We ran HSE06 on triclinic La₃AlCrSe₇ (P1) and found that its calculated E_g (direct) is 1.83 eV. When CsTlF3 (Fm-3m) is calculated with HSE06, the calculated E_g (direct) is 3.90 eV, the calculated band gap with SOC is 3.30 eV and the calculated smallest direct gap including spin–orbit coupling (SOC) is 3.89 eV. We ran r²SCAN+U on monoclinic SrGd₂Co₂O₇ (P2₁) and found that its calculated E_g (direct) is 0.64 eV. We ran HSE06 on triclinic C₃₂H₃₀N₄O₁₀ (P1̄) and found that its calculated E_g (direct) is 3.79 eV and its calculated band gap with SOC is 3.70 eV. We ran HSE06 on Hg2VF8 (C2/m) and found that its calculated E_g (direct) is 3.50 eV and its calculated band gap with SOC is 3.37 eV. When RbCuCl3 (C2/c) is calculated with HSE06, the calculated E_g (direct) is 2.80 eV. When monoclinic CsK₃As₂O₅ (Cm) is calculated with HSE06, the calculated E_g (direct) is 4.38 eV and the calculated band gap with SOC is 4.33 eV. When triclinic C₃₀H₂₈N₂O₄ (P1̄) is calculated with HSE06, the calculated E_g (direct) is 3.65 eV and the calculated band gap with SOC is 3.53 eV.